a (11-20)-oriented Hf2GaC surface in R-3m (8.1 Å film) was studied in rev-vdW-DF2 (remark: doubtful: it includes the strain energy of another functional's geometry), where its surface energy σ equals 2.68 J m-2.
Within DFT-PBEsol, the (11-20) surface of BaAuSn in P-6m2 (12.2 Å film) is found to have a surface energy σ of 0.75 J m-2.